DFT results

1. 5-layer stack of BN in Ab Bc Ca Ab Ba stacking, sites labeled bottom to top, uppercase for anions and lowercase for cations: LDA (remark: not checked against measurements) atom-averaged electrostatic potential of layer 2 minus that of layer 1 (counting from the bottom) 163.7 mV, atom-averaged electrostatic potential of layer 3 minus that of layer 2 (counting from the bottom) 147.6 mV, atom-averaged electrostatic potential of layer 4 minus that of layer 3 (counting from the bottom) 145.3 mV, atom-averaged electrostatic potential of layer 5 minus that of layer 4 (counting from the bottom) -12.7 mV